Simulation summary

Within r²SCAN+U+rVV10, RbMnInI₄ in #11 is found to have an average Bader charge of Rb of 0.83 e, an average Bader charge of Mn of 1.13 e, an average Bader charge of In of 0.69 e and an average Bader charge of I of -0.66 e.
Within r2SCAN, TiTa2B2 in P4/mbm (remark: metallic, and in good metals electrons carry most of the heat) is found to have a B/G of 1.39, a longitudinal sound velocity of 6.41 km/s, a vt of 3.88 km/s, an average speed of sound of 4.29 km/s, a T_Debye of 556 K and a minimum lattice thermal conductivity κ_min of 1.5 W/m·K.
CrRh₂O₆ in #136 was studied in r2SCAN, where its minimum Cr–O interatomic distance equals 1.89 Å and its minimum Rh–O interatomic distance equals 1.94 Å.
Ra₄PbSe₅ in #79 was studied in r²SCAN+rVV10, where its volume per atom equals 37.6 Å3/atom.
Within r2SCAN, Sc₃ZnGa in #63 is found to have a PDOS(EF) of scandium 3d orbitals per eV per atom of Sc of 0.80, a PDOS(EF) of zinc 3d orbitals per eV per atom of Zn of 0.013, a PDOS(EF) of gallium 4s orbitals per eV per atom of Ga of 0.008 and a PDOS(EF) of gallium 4p orbitals per eV per atom of Ga of 0.10.
Sn-119 Moessbauer spectrometry of La₂PtSn₃ in #8 was studied in r2SCAN, where its mean IS (vs. CaSnO₃ or SnO₂) equals 2.01 mm/s.
Y₅Sb₄S in #87 was studied in r²SCAN+rVV10, where its incompressibility equals 70 GPa.
Within r²SCAN+rVV10, CrTe₅ in #10 is found to have an enthalpy of formation of -0.14 eV per atom.
Within r2SCAN, CrCo₂Os in #63 is found to have an interband ε2 averaged over 800–2500 nm of 53.
Fe₇Si₄O₁₆ in #14 was studied in r²SCAN+U, where its volume per atom equals 11.0 Å3/atom.
Fe3Pd4Pt in Pmma was studied in r2SCAN, where its saturation magnetic polarisation Js equals 1.16 T and its DOS spin polarization at EF equals -38 %.
Within r2SCAN, Pt₉CuGa₂ in #123 is found to have a density of states at the Fermi level of 0.91 per eV per atom.
Within HSE06, Ti₄BCl₆ in #113 is found to have a calculated band-gap energy of 0.70 eV.
Within r2SCAN, Ti4Ga5Al in P4/m is found to have an unscreened Drude plasma energy of 3.52 eV, a smallest eigenvalue of the unscreened plasma frequency tensor of 2.85 eV, a lowest plasmon frequency of 16.19 eV, an opaque-surface solar absorptance α_sol of 46 %, a fraction of daylight transmitted by a 10-nm-thick film of 24 % and a spectral width of the hyperbolic regime of 0.00 eV.
Within r²SCAN+rVV10 shifted to the HSE06 gap, SrCu₂GeSe₄ in #31 is found to have a long-wavelength index of refraction of 2.73, a high-frequency dielectric constant ε∞ of 7.46, an index of refraction n for 589 nm light of 3.24, a static electronic birefringence of 0.122, a birefringence at 589 nm of 0.317 and a photon energy at which the direct absorption coefficient reaches 1 μm⁻¹ of 1.81 eV.
Within r²SCAN+rVV10 shifted to the HSE06 gap, TlIO₂Cl₂ in #63 is found to have a calculated absorption onset relative to the band gap of 0.65 eV, a photon energy at which the direct absorption coefficient reaches 10 μm⁻¹ of 2.92 eV, a direct absorption coefficient at 589 nm of 0.00 per μm and a η_max of an ideal 0.5 μm thick solar cell (direct transitions only) of 7.0 %.
Mg₂CrI₆ in #12 was studied in r²SCAN+U+rVV10, where its hole effective mass along a equals 0.94 m_0 and its hole effective mass along the b axis equals 4.3 m_0.
Within r²SCAN+rVV10, Cd₃Mn₂Te₅ in #119 is found to have a Mn-site μ_spin magnitude (incl. SOC) of 4.34 μB.
Within r²SCAN+rVV10, Ca₂GaSbSe₅ in #36 is found to have an electron occupation of the 4s subshell per gallium atom of 1.0, an occupied Ga 4s band center relative to the valence band maximum of -7.74 eV, an electron occupation of the 4p subshell per gallium atom of 1.8, an electron occupation of the 5s subshell per antimony atom of 1.9, an occupied Sb 5s band center relative to the valence band maximum of -8.29 eV and an electron occupation of the 5p subshell per antimony atom of 2.4.
Within r2SCAN, YAgMgF6 in P42nm is found to have an enthalpy of formation of -3.44 eV per atom.
Sc₂MoAg in #123 was studied in r2SCAN, where its enthalpy of formation equals -0.01 eV per atom.
Ag₂AuF₆ in #14 was studied in r2SCAN, where its plasma frequency equals 0.44 eV, its RMS Fermi velocity equals 0.98 ×10⁵ m/s, its ρ0λ product equals 267 ×10⁻¹⁶ Ω m², its minimum unscreened plasma frequency equals 0.17 eV, its ωp,max equals 0.53 eV and its resistivity × MFP along the best axis equals 189 ×10⁻¹⁶ Ω m².
Rh₂Ir₉Pt in #123 was studied in r2SCAN, where its lightness in the CIE L*a*b* color space equals 90, its a* coordinate in CIELAB color space equals 1, its b* value equals 0.00 and its C* equals 1.
Hf₄ZnC₃ in #194 was studied in r2SCAN, where its spectral width of the hyperbolic regime equals 0.05 eV and its interband ε2 averaged over 800–2500 nm equals 33.